Simulation summary

Formula & Space group & Functional & Remark & Result \\
\hline
Ag$_6$InSb & P$\bar{6}$m2, No. 187 & r2SCAN & - & resistivity from phonons at 300 K (in the basal plane) 15.38 μΩ cm; resistivity from phonons at 300 K (along c) 12.53 μΩ cm; electron-phonon coupling constant λ 0.362; electrons' mean free path at 300 K 11.39 nm \\
TaOs2In & Fm-3m & PBEsol & - & formation energy -0.03 eV per atom \\
MgMo2Se4 & Fd-3m & r2SCAN & not the ground state & largest spin moment on one atom 2.481 μB \\
Sc$_3$InGa$_2$N$_6$ & P3m1, No. 156 & TASK & - & mean electron effective mass 0.42 electron masses \\